Simulation summary

With r²SCAN, we obtain for InZn₂Au₂Sr in P3̄m1 a g(E_F) of 0.34 per eV per atom.
Calculations on CuFr₄Sb₂Cl₁₂ in C2/m with r²SCAN+rVV10 yield a g(E_F) of 0.11 per eV per atom.
With r²SCAN, we obtain for In₃PtY₁₀ in P6₃/mmc a g(E_F) of 0.64 per eV per atom.
Calculations on Mn₃AsO₈ in P6₃mc with r²SCAN+U yield a g(E_F) of 0.22 per eV per atom.